La2RhSi3 (space group P6/mmm) was studied in HSE06 hybrid DFT, where its N(E) within ~0.4 eV of E_F equals 0.356 states/eV per atom.

Within DFT-LDA, BaNi3Zn2 (space group P6/mmm) is found to have a N(E) within ~0.4 eV of E_F of 0.502 states/eV per atom.

Mg2Au2Ag (space group P4/mbm) was studied in r2SCAN meta-GGA, where its N(E) within ~0.4 eV of E_F equals 0.294 states/eV per atom.

Within r2SCAN+SOC, Mg2InBi (space group P4/mmm) is found to have a N(E) within ~0.4 eV of E_F of 0.357 states/eV per atom.

Within r2SCAN meta-GGA, Ir_In in rock-salt indium(II) telluride (1-in-16 replacement) is found to have a N(E) within ~0.4 eV of E_F of 0.397 states/eV per atom.

Si_Ni^× in Hf4NiSi (space group P4/mcc) (24-atom simulation cell) was studied in v2-sregTM, where its N(E) within ~0.4 eV of E_F equals 0.858 states/eV per atom.

A neutral Sr vacancy in SrCo3B2 (space group P6/mmm) (36-atom cell) was studied in r2SCAN+rVV10, where its N(E) within ~0.4 eV of E_F equals 0.420 states/eV per atom.

Within TM, Pb_In (4-fold site) in CaIn5O8 (space group F-43m) (1-in-20 replacement) is found to have a N(E) within ~0.4 eV of E_F of 0.075 states/eV per atom.

V_Zn^× in BaZnGa (space group Pnma) (24-atom simulation cell) was studied in HSE12s, where its N(E) within ~0.4 eV of E_F equals 0.553 states/eV per atom.

Zn_Mg (4-fold site) in Mg9Si5 (space group P63/m) (1-in-18 replacement) was studied in r2SCAN meta-GGA, where its N(E) within ~0.4 eV of E_F equals 0.069 states/eV per atom.

Pb substituting for In (4-fold site) in Sr2Zn4In3Ge (space group C222) (1 in 9) was studied in r2SCAN meta-GGA, where its N(E) within ~0.4 eV of E_F equals 0.352 states/eV per atom.

Within HSE06 hybrid DFT, Sc3Ti2N4 (space group C2/m) is found to have a N(E) within ~0.4 eV of E_F of 0.273 states/eV per atom.